Q: What does PBEsol give for the clean RuAl(110) surface with an adsorbed Pt_5 cluster (lowest in energy among the heaped or upright isomers)?
A: The shortest Pt-Pt distance within the cluster is 2.64 Å, the shortest distance to a surface Al atom is 2.43 Å, the net Bader charge on the cluster is -2.30 e, the net Hirshfeld spin moment on the cluster is 0.0 μB and the adhesion energy against the free cluster frozen in this shape (positive if bound) is 14.67 eV.